Calculated properties

With PBE+D3(BJ), we obtain for a Mg1 O1(110) slab (slab thickness = 4.5 Å) (remark: doubtful: it includes the strain energy of another functional's geometry) a surface energy per unit area of 2.76 J m-2. As measured, Mg1 O1 (Fm-3m) has a surface energy of 1.2 J/m² (experimental).
Calculations on the (010) surface of Cd3ZnSe4 [Cm] (4.2 Å film) with PBEsol yield a surface energy per unit area of 0.27 J m-2.
Calculations on a L1₂-ordered AgPt3(111) slab (slab thickness = 4.5 Å) with PBEsol yield a surface energy per unit area of 1.63 J m-2.
With MACE-MPA-0 (machine-learned potential), we obtain for an antifluorite K2S(111) slab (slab thickness = 12.7 Å) a surface energy per unit area of 0.19 J m-2.
With TPSS, we obtain for an O2 Ti1(001) slab [Pnma, #62] (slab thickness = 13.5 Å) (remark: doubtful: it includes the strain energy of another functional's geometry) a surface energy per unit area of 0.68 J m-2. Experiment gives O2 Ti1 (rutile, P42/mnm) a mean surface energy of 2.2 J/m² (anhydrous surface).
Calculations on the (001) surface of HfTa2C3 [Cmcm] (9.0 Å film) with PET-OMat-S (machine-learned potential) yield a surface energy per unit area of 1.30 J m-2.
With PBE, we obtain for a Hg3 Se1 Te4 Zn2(010) slab [Cm, #8] (slab thickness = 6.7 Å) a surface energy per unit area of 0.16 J m-2.
Calculations on an Al5 Ni1(001) slab [P2/m, #10] (slab thickness = 19.4 Å) with r²SCAN+rVV10 (remark: doubtful: it includes the strain energy of another functional's geometry) yield a surface energy per unit area of 1.05 J m-2.
Calculations on an O2 Zr1(100) slab [P42/nmc, #137] (slab thickness = 5.4 Å) with PBEsol (remark: doubtful: it includes the strain energy of another functional's geometry) yield a surface energy per unit area of 1.80 J m-2. Experiment gives O2 Zr1 (tetragonal, P42/nmc) a mean surface energy of 0.9 J/m² (nanostructure, surface enthalpy, nanocrystalline samples, area from XRD crystallite size, oxide melt solution calorimetry).
With PBE, we obtain for an Au1 In1 Sb2(11-20) slab [P3m1, #156] (slab thickness = 8.6 Å) (remark: doubtful: it includes the strain energy of another functional's geometry) a surface energy per unit area of 0.11 J m-2.
Calculations on the (11-20) surface of wurtzite AlSb [P63mc] (6.6 Å film) with CHGNet 0.3.0 (machine-learned potential) yield a surface energy per unit area of 0.30 J m-2.
With MACE-MPA-0 (machine-learned potential), we obtain for an Ag1 Au1(11-20) slab [P-6m2, #187] (slab thickness = 5.8 Å) a surface energy per unit area of 0.80 J m-2.
Calculations on a columbite-type SnO2(001) slab (slab thickness = 5.3 Å) with MACE-MPA-0 (machine-learned potential) yield a surface energy per unit area of 1.25 J m-2.
With PBEsol, we obtain for the (11-20) surface of TaCu [R-3m] (5.5 Å film) a surface energy per unit area of 2.16 J m-2.
Calculations on a Pb2 S1 Te1(110) slab [P4/mmm, #123] (slab thickness = 9.5 Å) with TPSS (remark: doubtful: it includes the strain energy of another functional's geometry) yield a surface energy per unit area of 0.16 J m-2.
Calculations on a Rh(001) slab (slab thickness = 9.5 Å) with PET-MAD-S 1.6 (machine-learned potential) yield a surface energy per unit area of 2.61 J m-2.
Calculations on a Hf1 O4 Ti1(110) slab [C2/m, #12] (slab thickness = 7.2 Å) with PBEsol yield a surface energy per unit area of 0.69 J m-2.
With PBE, we obtain for a Mg1 O2 Pb1(100) slab [P4/nmm, #129] (slab thickness = 8.0 Å) a surface energy per unit area of 0.72 J m-2.
With PET-OMAD-S+D3(BJ) (machine-learned potential), we obtain for a 15R-ZnS(11-20) slab [R3m, #160] (slab thickness = 7.7 Å) a surface energy per unit area of 0.76 J m-2.
Calculations on a pyrite-type NiP2(001) slab (slab thickness = 10.8 Å) with MACE-MPA-0 (machine-learned potential) yield a surface energy per unit area of 0.91 J m-2.
Calculations on a delta′-NbN(10-10) slab [P63/mmc, #194] (slab thickness = 5.1 Å) with PBE (remark: doubtful: it includes the strain energy of another functional's geometry) yield a surface energy per unit area of 2.06 J m-2.
With PBE, we obtain for a Cu2 Ru4 Ta3 Ti3(10-10) slab [P-3m1, #164] (slab thickness = 11.4 Å) a surface energy per unit area of 2.32 J m-2.
With MACE-MPA-0 (machine-learned potential), we obtain for the (10-10) surface of TaSiC2 [P63mc] (5.6 Å film) a surface energy per unit area of 1.49 J m-2.
With AM05, we obtain for a M'-type YTaO4(010) slab (slab thickness = 10.8 Å) (remark: doubtful: it includes the strain energy of another functional's geometry) a surface energy per unit area of 0.69 J m-2.
Calculations on a ZrGa2-type TiAl2(100) slab (slab thickness = 5.9 Å) with EAM (force field) yield a surface energy per unit area of 1.04 J m-2.
Calculations on a Ga1 In2 N3(100) slab [Cmc21, #36] (slab thickness = 10.4 Å) with PBE yield a surface energy per unit area of 1.37 J m-2.
With MACE-MPA-0 (machine-learned potential), we obtain for a C1 Ca1 F1 K1 O3(11-20) slab [P-6m2, #187] (slab thickness = 12.7 Å) a surface energy per unit area of 0.45 J m-2.
With PBE, we obtain for a C54-TiSi2(001) slab (slab thickness = 6.4 Å) a surface energy per unit area of 1.91 J m-2.
Calculations on an Ag1 Br1 Ga1 N1(11-20) slab [R3m, #160] (slab thickness = 8.3 Å) with PBEsol yield a surface energy per unit area of 0.40 J m-2.
With TPSS, we obtain for an Al5 As4 Ga1 P2(010) slab [Cm, #8] (slab thickness = 18.0 Å) (remark: doubtful: it includes the strain energy of another functional's geometry) a surface energy per unit area of 0.82 J m-2.
Calculations on an alpha-quartz GeO2(0001) slab [P3221, #154] (slab thickness = 7.6 Å) with MACE-MPA-0+D3(BJ) (machine-learned potential) yield a surface energy per unit area of 1.11 J m-2.
With PBEsol, we obtain for a Cd5 Se1 Te4(010) slab [R3m, #160] (slab thickness = 6.8 Å) a surface energy per unit area of 0.30 J m-2.